{"formula": "BaAs", "sg": "C2/m", "xc": "HSE06", "remark": "doubtful", "theoretical E_g^dir [eV]": 0.489}
{"formula": "ordered Ge0.5Si0.5O2", "sg": "Cmmm", "xc": "mBJ", "theoretical E_g^dir [eV]": 4.951}
{"formula": "Ga2Mg2O5", "sg": "R3m", "xc": "r²SCAN", "theoretical E_g^dir [eV]": 3.199}
{"formula": "AlGa2B3N2P4", "sg": "Cm", "case": "+1.5% biaxial strain in (001), no Poisson relaxation", "xc": "LDA", "remark": "doubtful: the gap is so narrow that the bands may be crossed or inverted", "theoretical E_g^dir [eV]": 0.049}